According to transition-state theory on rev-vdW-DF2//r2SCAN+rVV10 (no better than guessing on published processes), the initial uptake of HfCl4 after the inhibitor butanethiol (100 Pa; a layer with a one-molecule gap in each cell wherever it stays) on OH-terminated Cu2O(100) (5.6 bridging groups per nm², a model for native Cu oxide) relative to OH-terminated amorphous SiO2 (4.1 groups per nm²) (P_prec = 10 Pa) (remark: this method missed its lab check on sticking probabilities; first steps on ideal surfaces, not a film's selectivity; one patch of a glass that a learned potential made; the slab has a lower form; this approach missed its lab check on selectivity) has a log10(rate on oxidised Cu / rate on SiO2) at 350 °C of -10.4.